Calculations on cubic potassium hexahydridosilicate (reaction: emptying_H2) with the RPA on a reaction (on r²SCAN's orbitals, with some energies from r²SCAN) (remark: with the correction of another form of a product) yield a mean energy to give off all its H2 by the RPA of 0.63 eV per molecule. Calculations on H4Li2Mg in Pbam with the RPA on a reaction (on r²SCAN's orbitals, with some energies from r²SCAN) (remark: from its rivals) yield a mean energy to give off all its H2 by the RPA of 1.34 eV per molecule. Calculations on B12H12Li2 in Fm-3 with the RPA on a reaction (on r²SCAN's orbitals, with some energies from r²SCAN) (remark: from its rivals) yield a mean energy to give off all its H2 by the RPA of 0.95 eV per molecule. With the RPA on a reaction (on r²SCAN's orbitals, with some energies from r²SCAN+rVV10), we obtain for Na2MgH4 in I4/mmm (remark: from its rivals) a mean energy to give off all its H2 by the RPA of 1.15 eV per molecule. Calculations on CaH3Li in R-3c with the RPA on a reaction (on r²SCAN's orbitals, with some energies from r²SCAN) (remark: from its rivals) yield a mean energy to give off all its H2 by the RPA of 1.85 eV per molecule. Calculations on tetragonal dimagnesium cobalt pentahydride with the RPA on a reaction (on r²SCAN's orbitals) yield a mean energy to give off all its H2 by the RPA of 0.77 eV per molecule. Calculations on H7Sc4 in P-43m with the RPA on a reaction (on r²SCAN's orbitals, with some energies from r²SCAN) (remark: from its rivals) yield a mean energy to give off all its H2 by the RPA of 2.05 eV per molecule. Calculations on LiH in Fm-3m (reaction: emptying_H2) with the RPA on a reaction (on r²SCAN's orbitals) yield a mean energy to give off all its H2 by the RPA of 1.93 eV per molecule.